* amorphous phase of In-Ga-Zn-O with 3:1:1 cation stoichiometry, O atom (bonded to 2 In and 2 Zn; 3.15 Å from the defect) at an O vacancy (charge +2; the missing O was bonded to 3 In and 1 Zn; nearest metals In at 2.2 Å, In at 2.4 Å, Zn at 2.7 Å, In at 2.7 Å and Zn at 2.9 Å): HSE06 on r2SCAN geometries (remark: such values missed their lab check; a learned potential made the glass) quadrupole coupling C_Q of ¹⁷O -2.22 MHz
* Ge(111), with one H on each top Ge atom, etch step (*Ge)SiHF2 + HF(g) + H2O(g) → *GeH + H2O(g) + SiHF3(g) (HF breaking the last Si-Ge back bond, with H2O as the proton's relay), 1.25 nm² cell: transition-state theory on r2SCAN+rVV10 (remark: this method missed its lab check on barriers; a lower path may exist; other bonds change too) log10 of the rate constant of crossing the barrier in s⁻¹ (from the adsorbed state, 25 °C) -2.9, log10 of the rate constant of crossing the barrier in s⁻¹ (from the adsorbed state, 250 °C) 3.1, log10 of the rate constant of crossing the barrier in s⁻¹ (from the adsorbed state, 600 °C) 6.3